DFT results

We ran rev-vdW-DF2 on a two-dimensional crystal of CrPCl (P3m1) (1 layer) and found that its calculated band gap is 0.7 eV.

We ran DFT (PBE) on Na2CoSnO4 (C2/m) and found that its total magnetic moment per atom is 0.4 Bohr magnetons per atom.

We ran MACE-MPA-0 (machine-learned potential) on HfZrSn2Si4O16 (P-4m2) and found that its ΔH_f is -2.8 eV atom⁻¹.

When Pb3SeTe2 (P-3m1) is calculated with HSEsol, the calculated band gap is 0.9 eV.

We ran DFT (PBE) on neutral Se on the Te site (next to 1 Bi and 2 In) in a sheet of Bi2InSbTe3Se3 (20-atom cell) (remark: doubtful) and found that its EA is 4.8 eV.

We ran DFT (PBE) on ZrNbC2 (zirconium niobium carbide) (P4/mmm) and found that its DOS within ~0.4 eV of E_F is 0.304 states/eV per atom.

When a (010) slab of intermetallic PdAuSn8 (C222) (11.5 Å film) is calculated with optB88-vdW (remark: doubtful: it includes the strain energy of another functional's geometry), the surface energy per unit area is 0.5 J/m².

We ran EAM (force field) on the (0001) surface of eta-TiNi3 (P63/mmc) (18.7 Å film) and found that its surface energy per unit area is 1.7 J/m².

When a neutral Si vacancy (site 2 of 6) in Pt3Ni5Si8 (platinum nickel silicide) (Cm) (32-atom cell) is calculated with DFT (r2SCAN), the DOS within ~0.4 eV of E_F is 0.284 states/eV per atom.

We ran DFT (r2SCAN) on a (110) slab of chalcopyrite NaPN2 (10.5 Å film) (remark: doubtful: it includes the strain energy of another functional's geometry) and found that its surface energy per unit area is 1.6 J/m².

When a sheet of WMo2S3Se3 (Cm) (1 layer) is calculated with rev-vdW-DF2 (remark: doubtful), the EA is 3.8 eV.

We ran DFT (PBE) on In3PAs2 (Imm2) and found that its bulk modulus B is 52 GPa.